Calculated properties

Calculations on MoCl5 adsorbed on a full inhibitor layer of ethanol (bound by EtOH + OH* → C2H5O* + H2O; 3.4 per nm²) on amorphous WO3 with 4.1 OH per nm² (a model of tungsten's native oxide) (1.46 nm² cell) with r2SCAN+rVV10 (remark: not checked against measurements; one patch of a glass that a learned potential made) yield a molecular adsorption energy (negative if bound) of -1.08 eV. With optB88-vdW//r2SCAN+rVV10, we obtain for (2,4-dimethylpentadienyl)(ethylcyclopentadienyl)ruthenium adsorbed on bare Co(0001) (0.84 nm² cell) (remark: not checked against measurements; a lower, reacted state exists) a molecular adsorption energy (negative if bound) of -1.16 eV. With rev-vdW-DF2//r2SCAN+rVV10, we obtain for bis(cyclopentadienyl)dimethylhafnium adsorbed on a full inhibitor layer of 3-hexyne (bound by hexyne → C6H9* + ½ H2; 3.2 per nm²), less one molecule per cell, on clean ruthenium (0001) surface (1.57 nm² periodic slab model) (remark: not checked against measurements) a molecular adsorption energy (negative if bound) of -0.51 eV. Calculations on H2 adsorbed on amorphous SiO2 with 4.1 OH per nm², carrying the product of O-H* + Mo(MeCp)(CO)2(NO) → O-Mo(CO)2(NO)* + MeCpH (1.45 nm² periodic slab model) with HSE06-D3(BJ)//r2SCAN+rVV10 (remark: not checked against measurements; one patch of a glass that a learned potential made; the slab has a lower form) yield a molecular adsorption energy (negative if bound) of -0.32 eV. With rev-vdW-DF2//r2SCAN+rVV10, we obtain for MoCl5 adsorbed on a full inhibitor layer of (dimethylamino)trimethylsilane (bound by SiMe3(NMe2) → SiC5H14N* + ½ H2; 1.9 per nm²), less one molecule per cell, on clean iridium (111) surface (1.59 nm² periodic slab model) (remark: not checked against measurements) a molecular adsorption energy (negative if bound) of -3.69 eV. With optB88-vdW//r2SCAN+rVV10, we obtain for bis(ethylcyclopentadienyl)ruthenium adsorbed on a full inhibitor layer of aniline (bound by aniline → C6H6N* + ½ H2; 3.5 per nm²), less one molecule per cell, on O-precovered W(110) (θ = 0.5 ML, threefold hollows, 2×1 structure) (1.70 nm² periodic slab model) (remark: not checked against measurements) a molecular adsorption energy (negative if bound) of -1.38 eV. With rev-vdW-DF2//r2SCAN+rVV10, we obtain for bis(ethylcyclopentadienyl)ruthenium adsorbed on a full inhibitor layer of diethyl disulfide (bound by Et2S2 → 2 C2H5S*; 2.8 per nm²) on clean TiN(100) surface (1.78 nm² periodic slab model) (remark: not checked against measurements; its electronic state is in doubt) a molecular adsorption energy (negative if bound) of -0.55 eV. Calculations on tricarbonyl(trimethylenemethane)ruthenium adsorbed on a full inhibitor layer of aniline (bound by aniline → C6H6N* + ½ H2; 3.9 per nm²) on clean copper (100) surface (1.01 nm² periodic slab model) with r2SCAN+rVV10 (remark: not checked against measurements) yield a molecular adsorption energy (negative if bound) of -0.63 eV. With rev-vdW-DF2//r2SCAN+rVV10, we obtain for bis(ethylcyclopentadienyl)ruthenium adsorbed on a full inhibitor layer of phenol (bound by phenol → C6H5O* + H*; 1.7 per nm²) on amorphous Si₃N₄ with 4.3 NH₂ and 4.3 NH per 100 Å² of surface (1.16 nm² periodic slab model) (remark: not checked against measurements; one patch of a glass that a learned potential made; the slab has a lower form) a molecular adsorption energy (negative if bound) of -0.95 eV. With rev-vdW-DF2//r2SCAN+rVV10, we obtain for MoCl5 adsorbed on a full inhibitor layer of (dimethylamino)dimethyl(3,3,3-trifluoropropyl)silane (bound by SiMe2(C2H4CF3)(NMe2) + H* → SiC5H10F3* + C2H7N; 1.8 per nm²), less one molecule per cell, on amorphous Al₂O₃ film surface with an areal OH density of 7.2/nm² (1.11 nm² periodic slab model) (remark: not checked against measurements; one patch of a glass that a learned potential made; the slab has a lower form) a molecular adsorption energy (negative if bound) of -1.90 eV. With optB88-vdW//r2SCAN+rVV10, we obtain for H2 adsorbed on AlN(0001), with NH2 on three in four of the top Al atoms and NH3 on the rest, carrying the product of Ru(PhEt)(Et-chd) → Ru(PhEt)* + Et-chd (1.00 nm² periodic slab model) (remark: not checked against measurements; includes a rearrangement of the surface; the polar slab has an unscreened field; the precursor's own reaction is doubtful) a molecular adsorption energy (negative if bound) of -0.18 eV. With r2SCAN+rVV10, we obtain for GaCl3 adsorbed on amorphous HfO2 with 6.7 OH per nm² (1.19 nm² cell) (remark: not checked against measurements; includes a surface proton's move; one patch of a glass that a learned potential made) a molecular adsorption energy (negative if bound) of -2.39 eV. Calculations on TiCl4 adsorbed on a full inhibitor layer of (dimethylamino)trimethylsilane (bound by SiMe3(NMe2) + H* → SiC3H9* + C2H7N; 3.4 per nm²) on amorphous TiO₂ film surface with an areal OH density of 4.1/nm² (1.46 nm² periodic slab model) with ωB97M-V//r2SCAN+rVV10 (remark: not checked against measurements; one patch of a glass that a learned potential made) yield a molecular adsorption energy (negative if bound) of -1.30 eV. Calculations on HfCl4 adsorbed on a full inhibitor layer of aniline (bound by aniline + OH* → C6H6N* + H2O; 4.9 per nm²), less one molecule per cell, on hydroxylated (0001) face of hexagonal wurtzite ZnO with OH in bridging positions at 5.6 groups per nm² (1.44 nm² periodic slab model) with rev-vdW-DF2//r2SCAN+rVV10 (remark: not checked against measurements; the polar slab has an unscreened field) yield a molecular adsorption energy (negative if bound) of -0.48 eV. Calculations on bis(ethylcyclopentadienyl)ruthenium adsorbed on a full inhibitor layer of butanethiol (bound by BuSH + OH* → C4H9S* + H2O; 3.8 per nm²) on amorphous RuO₂ film on Ru(0001) bearing 3.8 OH/nm² (model of the native oxide on Ru) (1.57 nm² periodic slab model) with optB88-vdW//r2SCAN+rVV10 (remark: not checked against measurements; its electronic state is in doubt; one patch of a glass that a learned potential made) yield a molecular adsorption energy (negative if bound) of -0.90 eV. Calculations on MoOCl4 adsorbed on Si(100)-(2×1):Cl with one Cl per dimer atom (1.18 nm² periodic slab model) with r2SCAN+rVV10 (remark: not checked against measurements) yield a molecular adsorption energy (negative if bound) of -0.46 eV.